Computed values

r2SCAN+rVV10 gives a free-standing (001) film of 6 cation layers cut from polar orthorhombic (Pca21) HfO2 (polar axis c, 1×2 cell, with 2 × (OH⁻ added on the positive face and H⁺ added on the negative face), doped with 1 N for O and 1 F for O per 52 Å² cell, dopants in the outermost cation layer at the polarization's negative face) (remark: this method missed its lab check) a segregation energy relative to the middle of the film (negative if favorable) of -1.677 eV per N.

r2SCAN on r2SCAN+rVV10 geometries predicts that a free-standing (-111) slab of monoclinic (P21/c) Hf0.5Zr0.5O2 with 6 cation layers (Hf and Zr in alternate planes, bare, doped with 2 N for O and 1 O vacancy per 44 Å² cell, dopants in the outermost cation layer) (remark: the same calculation in r2SCAN+rVV10 missed its lab check) has a segregation energy relative to the middle of the film (negative if favorable) of -0.489 eV per N.

LDA on r2SCAN+rVV10 geometries gives a free-standing (-111) slab of monoclinic (P21/c) ZrO2 with 6 cation layers (bare, doped with 2 N for O and 1 O vacancy per 44 Å² cell, dopants in the outermost cation layer) (remark: the same calculation in r2SCAN+rVV10 missed its lab check) a segregation energy relative to the middle of the film (negative if favorable) of -0.535 eV per N.